First-principles data

* Hf2SnS6 in #12, sheet, thickness of 2 layers: HSE06@PBE electron affinity (EA) 5.28 eV
* ordered Cs0.5Na0.5Cl in #166, (11-20)-oriented surface, 8.9 Å slab: SCAN electron affinity (EA) 1.06 eV
* chalcopyrite CuGaSe2 in #122, (110)-oriented surface, 7.9 Å slab: GGA-PBE electron affinity (EA) 3.94 eV; vs lab value: CuGaSe2 (I-42d): electron affinity 4 eV
* clausthalite (PbSe), (110)-oriented surface, 8.6 Å slab: HSE06 hybrid DFT electron affinity (EA) 3.39 eV; vs lab value: PbSe (Fm-3m): electron affinity 4.2 eV
* ZrS2 in #194, sheet, thickness of 2 layers: vdW-DF electron affinity (EA) 5.88 eV
* α-NaS, (10-10)-oriented surface, 17.6 Å slab: GGA-PBEsol electron affinity (EA) 3.45 eV
* ordered CdS0.5Se0.5 in #156, (11-20)-oriented surface, 8.6 Å slab: HSE06@PBE electron affinity (EA) 4.14 eV
* 3R-WS2, sheet, 1-layer: GGA-PBE electron affinity (EA) 3.77 eV
* MgZnSSe in #156, (11-20)-oriented surface, 16.1 Å slab: GGA-PBE electron affinity (EA) 3.80 eV
* Ge7C in P3m1, (11-20) surface, 9.5 Å film: GGA-PBEsol electron affinity (EA) 4.41 eV
* GeBi2Te4 in #160, sheet, 1-layer: rev-vdW-DF2 (remark: doubtful) electron affinity (EA) 4.43 eV
* Si4Ge2As3P3, sheet: HSEsol (remark: doubtful) electron affinity (EA) 3.66 eV